First-principles data

* hydroxylated α-cristobalite SiO$_{2}$(101) with 4.9 single silanols per nm², reaction O-AlMe2* + NH3 → O-AlMe(NH2)* + CH4 (co-reactant's ligand exchange; following O-H* + AlMe3 → O-AlMe2* + CH4; the grafted Al is bonded to one O and one OH of the surface), cell cross-section 1.63 nm² parallel to the surface: RPBE//r2SCAN+rVV10 (remark: r2SCAN+rVV10 missed its lab check on barriers) E$_{a}$ from the adsorbed state 1.00 eV, E$_{TS}$ relative to separated reactants 0.18 eV, reverse activation energy from the adsorbed products 0.64 eV